Calculated properties

rocksalt lithium chloride by revPBE+D3(BJ) → highest zone-centre vibration of the computed cell 281.2 cm⁻¹
tetragonal BaSrAg4As4 [I41/amd] by PET-OMAD-S (machine-learned potential) → highest zone-centre vibration of the computed cell 187.3 cm⁻¹, energy of mixing from BaAg2As2 and SrAg2As2 in the I4/mmm structure 3.030 meV/atom
monoclinic TeSe11 [C2] by r²SCAN+rVV10 → highest zone-centre vibration of the computed cell 243.8 cm⁻¹, energy of mixing from Te and Se in the P3121 structure 2.554 meV/atom
orthorhombic Ga2Al2P3N [Fmm2] by GGA-PBE → highest zone-centre vibration of the computed cell 600.1 cm⁻¹, energy of mixing from GaAlP2 and GaAlN2 in the P-4m2 structure 102.0 meV/atom